DFT results

DFT (LDA) predicts that a two-dimensional structure of Hf2TaS4Se2 (space group C2/m, monoclinic) (thickness of 3 layers) has a workfunction of 5.45 eV.

SG4 predicts that the (11-20) surface of IrB3 (space group P-6m2, hexagonal) (4.4-Å-thick slab) has a workfunction of 5.25 eV.

WC gives the (11-20) surface of Au3Ag2Sn3 (space group P63/mcm, hexagonal) (8.2-Å-thick slab) (remark: doubtful: the cells may differ in a second way, such as a distortion that only some of them made, so their differences needn't come from the stated change) a workfunction of 4.44 eV.

DFT-r2SCAN predicts that the (110) surface of CaLaCuGa (space group F-43m, cubic) (10.2-Å-thick slab) has a workfunction of 3.01 eV.